Simulation summary

compound; system; method; remark; minimum bond distance r_min(Mo–O) [Å]; longest Mo–O bond length [Å]; length of the shortest molybdenum–molybdenum bond [Å]; maximum bond distance r_max(Mo–Mo) [Å]; r(Mo_surf–N_ads) [Å]
Mo(110), with half a layer of O in threefold hollows (2×1); "surface Mo atom (bonded to 2 O and 10 Mo, and to N of the adsorbate; 1.1 Å below the adsorbate-free surface's top heavy atom) beside reacted imidazole (split into C3H3N2 (on Mo) and H (on Mo)), coverage 0.89 per nm²"; r2SCAN+rVV10; other products may be lower; 2.06; 2.09; 2.64; 3.20; 2.17